Crystal & Symmetry & Theory & Result \\
\hline
C1 Hf2 N3 Zr2 & Cmmm & GGA-PBE & density ρ 10.15 g cm⁻³; mean NN distance 2.289 Å; a-axis length 6.500 Å; lattice parameter b 9.191 Å; c-axis length 3.249 Å; mean nearest-neighbour (NN) distance of hafnium for a coordination number of 6 2.298 Å \\
Ga12 S1 Se2 Te9 & P31m & PBE+D3(BJ) & density ρ 5.306 g cm⁻³; mean NN distance 2.529 Å; a-axis length 6.921 Å; c-axis length 16.41 Å; mean nearest-neighbour (NN) distance of selenium for a coordination number of 3 2.562 Å; mean nearest-neighbour (NN) distance of sulfur for a coordination number of 3 2.433 Å \\
Al12P10SbAs & Amm2 & GGA-PBE & density ρ 2.643 g cm⁻³; mean NN distance 2.397 Å; a-axis length 11.86 Å; lattice parameter b 7.897 Å; c-axis length 11.14 Å; mean nearest-neighbour (NN) distance of arsenic for a coordination number of 4 2.466 Å \\
Ge1 Hf1 N8 Si4 & Pm & GGA-PBE & density ρ 4.690 g cm⁻³; mean NN distance 1.774 Å; a-axis length 7.962 Å; lattice parameter b 3.036 Å; c-axis length 7.994 Å; lattice angle β of the conventional cell 119.4 deg \\